DFT results

We ran mBEEF on Cu₂HgSnSeSTe₂ (P1, #1) and found that its theoretical bandgap energy is 0.00 eV. We ran N12-SX on Ba₂Mg₂P₂O (P6₃/mmc, #194) and found that its theoretical bandgap energy is 1.86 eV. Experimentally, TaN (P-62m) has a band gap of 0 eV (ε, hexagonal, a metal, no gap). When TaN (P6̄2m, #189) is calculated with vdW-DF3-opt2, the theoretical bandgap energy is 0.00 eV. When CaGa₂O₄ (Cmcm, #63) is calculated with r²SCAN, the theoretical bandgap energy is 3.32 eV. In experiments on unstrained CaSnO3 (orthorhombic perovskite, Pnma), the band gap is 4.4 eV. We ran GW (G₀W₀@PBEsol) on post-perovskite CaSnO₃ (uniaxial strain ε = -1% along [100]) and found that its theoretical bandgap energy is 4.36 eV. We ran HSE12s on CoPt3 (C2/m) (+1.2% biaxial strain in the (001) plane) and found that its theoretical bandgap energy is 0.00 eV. We ran HSE06 on HgBe₃Se₃Te (P3m1, #156) and found that its theoretical bandgap energy is 0.00 eV. When SnSiGe₂ (P3m1, #156) is calculated with WC, the theoretical bandgap energy is 0.00 eV.